We ran PET-MAD-S 1.6 (machine-learned potential) on ordered Al0.5Ga0.5N (P3m1, #156) (biaxial ε_∥ = -1%, (11-20) plane) and found that its volume per atom is 10.8 Å3/atom. When CaMnF2I2 (R-3m) is calculated with DFT-PBE, the volume per atom is 34.1 Å3/atom. When Ca2MgZn3O6 (R3, #146) is calculated with rigid-ion Morse (force field), the volume per atom is 13.7 Å3/atom. When Na2H4NiSe2O10 (P-1, #2) (biaxial ε_∥ = +1%, (100) plane) is calculated with MACE-MPA-0 (machine-learned potential), the volume per atom is 11.4 Å3/atom. When monoclinic InSe is calculated with PBE+D3(BJ), the volume per atom is 25.9 Å3/atom. We ran PET-OMAD-S (machine-learned potential) on WSe3 (Pm-3m, #221) and found that its volume per atom is 29.1 Å3/atom. We ran PET-MAD-S 1.6+D3(BJ) (machine-learned potential) on Mg2CdZn2Te5 (Imm2, #44) (biaxial ε_∥ = +0.75%, (010) plane) and found that its volume per atom is 31.5 Å3/atom. We ran DFT-PBE on Fe2SiSn2 (Cmce, #64) and found that its volume per atom is 16.3 Å3/atom.